Relaxed structures from a DFT study of interstitial He at the Si core of the 90° Shockley partial in SiC (F-43m)

They can include metastable forms and reference structures, such as a clean host or a free molecule. Learned potentials proposed many of the starting structures, and made any amorphous part.

The defect in the dipole's cell (C288HeSi288, charge +3, net moment 1 μB), relaxed in r2SCAN:
577
Lattice="15.0888 -15.1411 0.0158 16.9147 15.1411 -0.0209 0 0 12.3218" pbc="T T T"
C 8.442 -7.886 0.015
C 13.823 -7.881 0.007
Si 15.606 -7.252 0.006
Si 20.908 -7.249 0.006
C 15.642 -5.362 0.009
C 20.928 -5.381 0.011
Si 22.7 -4.78 0.025
Si 6.598 -4.714 0.008
Si 12.085 -4.717 0.008
Si 17.431 -4.733 0.007
C 22.752 -2.899 0.026
C 27.846 -2.913 0.005
C 12.178 -2.818 0.013
C 17.534 -2.845 0.006
Si 14.027 -2.199 0.012
C 14.266 -0.312 0.018
Si 16.086 0.326 0
C 16.271 2.212 0.004
C 27.271 2.158 0.001
C 11.073 2.355 0.001
Si 18.08 2.842 -0.002
Si 12.833 2.911 0.006
C 18.151 4.732 0.002
C 23.549 4.678 0.027
C 12.867 4.771 0.01
Si 19.95 5.349 0.004
Si 25.351 5.323 0.002
Si 9.349 5.407 -0.007
Si 14.634 5.384 0.006
C 19.965 7.249 0.001
C 9.341 7.251 0.001
C 14.635 7.258 0.007
Si 11.107 7.864 0.022
Si 16.401 7.887 -0.001
Si 21.754 7.874 0.004
C 11.082 9.721 0.049
C 16.361 9.774 -0.007
C 21.729 9.783 -0.008
Si 12.828 10.36 0.005
Si 18.122 10.401 -0.013
Si 10.92 0.516 0.141
Si 23.544 2.752 0.064
Si 24.523 -2.32 0.17
C 25.058 -0.498 0.604
Si 8.821 0.558 1.159
C 26.592 -0.491 1.312
C 13.057 -12.934 1.539
Si 14.812 -12.291 1.54
C 14.741 -10.405 1.543
C 20.038 -10.374 1.534
Si 11.129 -9.806 1.549
Si 16.502 -9.765 1.542
C 11.129 -7.886 1.547
C 16.492 -7.883 1.545
C 21.779 -7.885 1.546
Si 12.927 -7.255 1.548
Si 18.261 -7.248 1.545
C 18.291 -5.37 1.547
C 7.545 -5.307 1.546
Si 20.066 -4.751 1.549
Si 9.358 -4.669 1.518
C 20.147 -2.869 1.543
C 3.795 -2.84 1.543
C 9.387 -2.711 1.477
Si 11.323 -2.16 1.542
Si 16.694 -2.205 1.544
C 22.169 -0.382 1.49
C 5.275 -0.294 1.531
C 16.926 -0.319 1.532
Si 18.759 0.311 1.501
Si 30.173 0.314 1.501
Si 3.417 0.352 1.516
C 3.265 2.232 1.519
C 13.639 2.224 1.549
C 18.957 2.198 1.531
C 8.462 2.345 1.466
Si 26.269 2.724 1.548
Si 20.795 2.801 1.534
Si 4.982 2.913 1.486
Si 15.428 2.854 1.546
Si 10.216 2.979 1.526
C 15.492 4.737 1.546
C 20.845 4.705 1.542
C 26.244 4.664 1.536
C 10.223 4.812 1.544
Si 6.701 5.408 1.516
Si 11.998 5.398 1.549
Si 17.275 5.366 1.542
C 22.665 7.245 1.547
C 17.287 7.256 1.541
Si 13.751 7.88 1.548
Si 19.066 7.879 1.539
C 13.714 9.754 1.548
C 19.032 9.776 1.532
Si 15.462 10.396 1.534
Si 20.806 10.399 1.53
C 15.373 12.283 1.519
Si 17.107 12.927 1.514
C 16.901 14.822 1.501
Si 23.548 -7.284 1.554
Si 7.543 -7.247 1.556
C 23.542 -5.442 1.562
C 12.961 -5.35 1.552
Si 25.292 -4.831 1.627
Si 14.77 -4.73 1.55
C 14.871 -2.835 1.554
Si 21.923 -2.27 1.555
Si 26.965 -2.326 1.553
Si 5.555 -2.221 1.554
C 11.706 -0.294 1.613
Si 13.487 0.338 1.576
Si 22.653 5.319 1.566
C 11.99 7.252 1.56
C 25.263 -2.991 1.715
He 7.317 -1.09 1.7
C 24.385 2.106 1.655
Si 23.919 0.232 1.868
C 29.285 -0.335 3.003
C 8.934 -0.238 2.967
Si 21.339 0.268 3.02
Si 27.401 0.266 2.958
Si 7.612 2.938 3.012
C 15.722 -12.925 3.079
Si 17.458 -12.273 3.078
C 12.052 -10.421 3.085
C 17.398 -10.399 3.082
Si 13.832 -9.78 3.083
Si 19.147 -9.754 3.079
C 8.441 -7.89 3.095
C 13.823 -7.885 3.086
C 19.134 -7.89 3.084
Si 15.606 -7.254 3.085
Si 20.896 -7.268 3.085
Si 10.233 -7.239 3.084
C 15.643 -5.365 3.088
C 20.903 -5.416 3.089
C 10.252 -5.301 3.076
Si 22.669 -4.84 3.095
Si 6.637 -4.683 3.095
Si 12.078 -4.709 3.092
Si 17.431 -4.735 3.086
C 22.674 -3.018 3.091
C 27.849 -2.9 3.1
C 12.155 -2.803 3.105
C 17.531 -2.848 3.085
C 6.615 -2.733 3.096
Si 2.858 -2.214 3.08
Si 8.564 -2.153 3.074
Si 14.023 -2.194 3.098
Si 19.324 -2.223 3.081
C 2.635 -0.31 3.065
C 14.28 -0.307 3.119
C 19.54 -0.336 3.06
Si 0.813 0.327 3.059
Si 16.102 0.326 3.09
Si 10.866 0.395 3.112
Si 5.776 0.509 3.063
C 16.28 2.212 3.083
C 21.657 2.155 3.097
C 27.246 2.164 3.06
C 5.856 2.308 3.052
C 11.008 2.262 3.072
Si 18.088 2.84 3.076
Si 29.032 2.82 3.054
Si 12.804 2.873 3.084
C 12.846 4.745 3.089
C 18.156 4.732 3.08
C 23.545 4.677 3.127
C 7.584 4.782 3.058
Si 19.955 5.35 3.082
Si 25.351 5.319 3.084
Si 9.348 5.413 3.079
Si 14.625 5.371 3.085
C 14.629 7.249 3.087
C 9.336 7.256 3.087
C 19.972 7.256 3.078
Si 11.11 7.857 3.105
Si 16.397 7.882 3.081
Si 21.765 7.884 3.083
C 11.09 9.704 3.131
C 16.359 9.771 3.075
C 21.751 9.809 3.071
Si 12.827 10.363 3.094
Si 18.12 10.399 3.07
C 18.025 12.294 3.058
Si 14.465 12.918 3.051
Si 23.533 2.753 3.185
Si 24.355 -2.345 3.268
C 23.842 -0.513 3.732
C 22.302 -0.502 4.406
C 26.735 -0.379 4.543
Si 8.415 0.539 4.517
C 13.043 -12.937 4.615
Si 14.806 -12.295 4.618
C 14.737 -10.408 4.624
C 20.041 -10.371 4.622
Si 11.148 -9.784 4.627
Si 16.5 -9.768 4.623
C 11.139 -7.873 4.623
C 16.489 -7.886 4.626
C 21.78 -7.879 4.625
Si 7.542 -7.252 4.637
Si 18.258 -7.252 4.624
Si 23.548 -7.272 4.642
Si 12.933 -7.25 4.626
C 18.286 -5.377 4.627
C 23.544 -5.424 4.648
C 7.547 -5.316 4.634
C 12.967 -5.35 4.627
Si 20.06 -4.764 4.626
Si 9.361 -4.687 4.632
Si 14.774 -4.73 4.628
C 20.133 -2.893 4.624
C 3.816 -2.829 4.616
C 14.878 -2.839 4.631
C 9.398 -2.74 4.644
Si 21.905 -2.327 4.613
Si 26.959 -2.269 4.63
Si 5.594 -2.203 4.612
Si 16.697 -2.205 4.626
C 5.298 -0.291 4.607
C 16.927 -0.319 4.627
Si 18.739 0.315 4.607
Si 30.15 0.312 4.562
Si 3.423 0.358 4.605
C 3.272 2.234 4.602
C 13.632 2.229 4.628
C 18.945 2.203 4.62
C 8.451 2.33 4.59
Si 20.775 2.815 4.622
Si 26.34 2.804 4.634
Si 4.988 2.917 4.625
Si 10.231 2.948 4.618
Si 15.429 2.853 4.622
C 15.492 4.738 4.625
C 20.838 4.716 4.627
C 26.28 4.709 4.619
C 10.218 4.788 4.619
Si 22.646 5.33 4.648
Si 6.703 5.412 4.601
Si 11.996 5.389 4.633
Si 17.277 5.365 4.621
C 11.988 7.245 4.642
C 17.289 7.256 4.62
C 22.662 7.251 4.629
Si 13.751 7.875 4.629
Si 19.069 7.88 4.618
C 13.717 9.746 4.628
C 19.037 9.78 4.61
Si 15.462 10.398 4.614
Si 20.813 10.406 4.609
C 15.372 12.288 4.598
Si 17.108 12.929 4.595
C 16.896 14.824 4.57
Si 25.301 -4.82 4.685
C 25.278 -2.971 4.74
Si 11.295 -2.164 4.661
C 11.548 -0.264 4.697
Si 13.444 0.352 4.653
C 24.559 2.141 4.739
Si 24.988 0.259 4.952
C 7.823 -0.298 6.037
Si 21.512 0.259 6.049
Si 8.327 -2.176 6.127
C 19.628 -0.339 6.106
C 29.366 -0.338 6.117
Si 0.814 0.328 6.139
Si 27.567 0.265 6.076
C 21.688 2.156 6.138
C 5.887 2.26 6.139
Si 29.043 2.831 6.148
Si 7.59 2.969 6.136
C 7.583 4.804 6.138
C 18.038 12.302 6.138
Si 14.47 12.909 6.138
C 15.719 -12.925 6.157
Si 17.458 -12.275 6.161
C 12.055 -10.414 6.168
C 17.4 -10.396 6.161
Si 13.834 -9.776 6.167
Si 19.148 -9.739 6.16
C 8.443 -7.889 6.177
C 13.823 -7.881 6.167
C 19.141 -7.872 6.163
Si 10.239 -7.25 6.167
Si 15.606 -7.252 6.167
Si 20.907 -7.247 6.165
C 15.642 -5.362 6.17
C 20.927 -5.38 6.17
C 10.269 -5.33 6.159
Si 22.7 -4.78 6.186
Si 6.601 -4.72 6.171
Si 12.088 -4.72 6.168
Si 17.431 -4.733 6.167
C 22.752 -2.898 6.186
C 27.847 -2.913 6.166
C 6.531 -2.813 6.166
C 12.185 -2.819 6.172
C 17.534 -2.845 6.166
Si 2.881 -2.212 6.16
Si 14.031 -2.199 6.171
Si 19.336 -2.22 6.156
C 2.662 -0.312 6.152
C 14.271 -0.311 6.175
Si 16.089 0.326 6.159
Si 6.065 0.383 6.162
C 16.273 2.212 6.164
C 27.271 2.158 6.162
C 11.077 2.361 6.167
Si 18.081 2.843 6.158
Si 23.544 2.752 6.225
Si 12.838 2.914 6.171
C 18.152 4.733 6.163
C 23.549 4.678 6.188
C 12.869 4.773 6.172
Si 19.95 5.35 6.165
Si 25.351 5.322 6.164
Si 9.35 5.41 6.16
Si 14.636 5.386 6.167
C 9.341 7.253 6.163
C 14.637 7.26 6.168
C 19.966 7.251 6.162
Si 11.108 7.865 6.185
Si 16.403 7.89 6.161
Si 21.755 7.875 6.165
C 11.082 9.722 6.21
C 16.365 9.778 6.155
C 21.731 9.784 6.153
Si 12.828 10.361 6.166
Si 18.127 10.406 6.15
Si 24.522 -2.32 6.331
Si 10.925 0.524 6.301
C 25.057 -0.497 6.765
Si 8.807 0.533 7.373
C 26.592 -0.491 7.473
C 9.403 -2.733 7.633
C 8.458 2.335 7.642
C 13.059 -12.934 7.699
Si 14.814 -12.291 7.701
C 14.741 -10.405 7.704
C 20.037 -10.366 7.691
Si 11.13 -9.807 7.71
Si 16.504 -9.766 7.703
C 11.13 -7.888 7.709
C 16.492 -7.883 7.705
C 21.777 -7.875 7.704
Si 12.928 -7.255 7.71
Si 23.548 -7.28 7.716
Si 7.544 -7.247 7.719
Si 18.261 -7.248 7.705
C 12.963 -5.35 7.713
C 18.292 -5.37 7.707
C 23.542 -5.439 7.723
C 7.549 -5.306 7.708
Si 9.365 -4.679 7.679
Si 14.771 -4.73 7.711
Si 20.066 -4.75 7.71
C 20.147 -2.869 7.704
C 3.828 -2.82 7.707
C 14.873 -2.835 7.715
Si 21.923 -2.27 7.716
Si 26.965 -2.326 7.714
Si 5.606 -2.172 7.718
Si 11.33 -2.161 7.7
Si 16.695 -2.205 7.705
C 22.169 -0.382 7.651
C 5.338 -0.271 7.727
C 16.926 -0.318 7.693
Si 13.491 0.339 7.731
Si 18.759 0.311 7.662
Si 30.176 0.315 7.659
Si 3.467 0.352 7.699
C 3.269 2.231 7.681
C 13.643 2.224 7.71
C 18.957 2.198 7.692
Si 26.269 2.724 7.71
Si 20.795 2.801 7.695
Si 4.982 2.917 7.665
Si 15.431 2.855 7.707
Si 10.214 2.973 7.698
C 15.494 4.739 7.707
C 20.845 4.707 7.703
C 26.245 4.663 7.698
C 10.223 4.809 7.707
Si 22.653 5.32 7.727
Si 6.697 5.42 7.677
Si 11.998 5.396 7.712
Si 17.278 5.369 7.703
C 22.666 7.247 7.708
C 11.99 7.252 7.721
C 17.29 7.26 7.702
Si 13.752 7.881 7.71
Si 19.071 7.885 7.7
C 13.716 9.755 7.709
C 19.041 9.785 7.693
Si 15.464 10.398 7.695
Si 20.818 10.416 7.692
C 15.375 12.284 7.679
Si 17.111 12.928 7.675
C 16.908 14.822 7.657
Si 25.292 -4.83 7.788
C 11.715 -0.294 7.765
C 24.384 2.106 7.816
C 25.263 -2.99 7.876
Si 23.918 0.232 8.029
C 9.028 -0.266 9.084
Si 27.401 0.266 9.117
C 15.721 -12.925 9.239
Si 17.46 -12.276 9.24
C 12.052 -10.421 9.246
C 17.398 -10.399 9.242
Si 13.832 -9.78 9.244
Si 19.147 -9.751 9.24
C 13.823 -7.885 9.247
C 19.134 -7.887 9.245
Si 15.606 -7.254 9.247
Si 20.895 -7.264 9.246
Si 10.235 -7.24 9.246
C 15.643 -5.364 9.249
C 20.903 -5.413 9.25
C 10.255 -5.305 9.238
Si 17.431 -4.735 9.248
C 17.53 -2.848 9.247
C 6.642 -2.682 9.244
Si 2.865 -2.208 9.237
Si 19.324 -2.223 9.242
Si 8.572 -2.127 9.197
C 2.635 -0.31 9.221
C 19.54 -0.336 9.221
C 29.285 -0.335 9.16
Si 0.819 0.327 9.215
Si 21.338 0.268 9.181
C 16.281 2.212 9.244
C 27.247 2.164 9.221
C 5.843 2.339 9.216
C 11.012 2.25 9.232
Si 18.088 2.841 9.237
Si 29.032 2.82 9.215
Si 12.8 2.869 9.246
Si 7.592 2.972 9.18
C 18.158 4.734 9.241
C 7.582 4.81 9.211
Si 25.351 5.32 9.245
Si 9.348 5.418 9.242
Si 14.624 5.37 9.247
Si 19.957 5.353 9.243
C 14.63 7.248 9.248
C 9.339 7.261 9.248
C 19.976 7.261 9.239
Si 16.398 7.883 9.241
Si 21.77 7.892 9.244
C 16.361 9.772 9.235
C 21.761 9.823 9.233
Si 18.123 10.402 9.23
C 18.029 12.296 9.217
Si 14.465 12.918 9.21
C 8.442 -7.889 9.256
Si 22.669 -4.839 9.256
Si 6.648 -4.664 9.251
Si 12.079 -4.708 9.253
C 22.674 -3.016 9.252
C 27.85 -2.899 9.26
C 12.157 -2.802 9.265
Si 14.022 -2.193 9.259
C 14.277 -0.307 9.279
Si 16.1 0.326 9.251
Si 10.863 0.375 9.276
Si 5.95 0.508 9.293
C 21.657 2.155 9.258
Si 23.533 2.753 9.346
C 12.847 4.742 9.25
C 23.546 4.678 9.288
Si 11.11 7.858 9.266
C 11.091 9.706 9.292
Si 12.828 10.364 9.255
Si 24.355 -2.344 9.429
C 23.842 -0.512 9.893
Si 8.18 0.55 10.491
C 22.302 -0.501 10.567
C 26.736 -0.379 10.703
Si 30.148 0.311 10.72
C 8.441 2.34 10.722
C 16.891 14.823 10.725
C 13.042 -12.937 10.776
Si 14.805 -12.296 10.778
C 14.736 -10.408 10.785
C 20.036 -10.365 10.786
Si 11.148 -9.783 10.788
Si 16.5 -9.768 10.783
C 11.139 -7.872 10.786
C 16.489 -7.886 10.787
C 21.779 -7.874 10.786
Si 18.258 -7.252 10.786
Si 23.548 -7.271 10.803
Si 7.542 -7.247 10.797
Si 12.933 -7.249 10.787
C 18.286 -5.377 10.789
C 23.544 -5.423 10.809
C 7.547 -5.307 10.792
C 12.967 -5.349 10.789
Si 20.06 -4.764 10.788
Si 25.301 -4.819 10.846
Si 9.361 -4.679 10.788
Si 14.773 -4.73 10.79
C 20.133 -2.893 10.786
C 3.812 -2.831 10.774
C 14.876 -2.838 10.793
C 9.396 -2.736 10.784
Si 21.905 -2.327 10.775
Si 26.96 -2.269 10.79
Si 5.582 -2.176 10.773
Si 11.291 -2.16 10.819
Si 16.695 -2.205 10.788
C 5.215 -0.289 10.785
C 16.924 -0.319 10.789
Si 3.419 0.35 10.765
Si 13.437 0.348 10.816
Si 18.737 0.315 10.768
C 3.264 2.232 10.766
C 13.633 2.226 10.789
C 18.944 2.203 10.781
Si 20.775 2.816 10.783
Si 26.34 2.804 10.795
Si 4.98 2.92 10.774
Si 10.212 2.93 10.769
Si 15.428 2.852 10.783
C 15.492 4.737 10.786
C 20.838 4.717 10.788
C 26.28 4.709 10.78
C 10.217 4.78 10.777
Si 22.646 5.332 10.809
Si 6.699 5.418 10.76
Si 11.992 5.385 10.792
Si 17.277 5.365 10.782
C 11.987 7.243 10.802
C 17.289 7.256 10.781
C 22.663 7.253 10.789
Si 13.75 7.874 10.789
Si 19.07 7.88 10.779
C 13.716 9.745 10.788
C 19.037 9.779 10.77
Si 15.461 10.397 10.774
Si 20.813 10.409 10.77
C 15.37 12.287 10.757
Si 17.105 12.928 10.751
C 25.278 -2.97 10.901
C 11.552 -0.266 10.866
C 24.559 2.141 10.9
Si 24.988 0.259 11.112
C 7.832 -0.264 12.124
Si 8.328 -2.154 12.248
Si 21.511 0.259 12.21
Si 27.567 0.264 12.237
C 15.714 -12.926 12.318
Si 17.452 -12.274 12.316
C 12.055 -10.414 12.329
C 17.398 -10.396 12.323
Si 13.834 -9.776 12.327
Si 19.147 -9.739 12.321
C 19.141 -7.873 12.327
Si 10.237 -7.246 12.328
C 10.264 -5.323 12.32
C 6.522 -2.807 12.323
Si 2.864 -2.215 12.313
Si 19.335 -2.22 12.318
C 2.623 -0.317 12.305
C 19.627 -0.339 12.267
C 29.366 -0.338 12.278
Si 0.798 0.326 12.297
Si 6.044 0.375 12.296
C 21.688 2.156 12.299
C 5.881 2.257 12.294
Si 29.043 2.831 12.309
Si 7.588 2.964 12.271
C 7.58 4.802 12.295
C 18.027 12.296 12.296
Si 14.47 12.909 12.298
